Simulation summary

| formula | symmetry | method | formation energy [eV atom⁻¹] |
|---|---|---|---|
| CaAuHg3 | I4mm | HSE | -0.34 |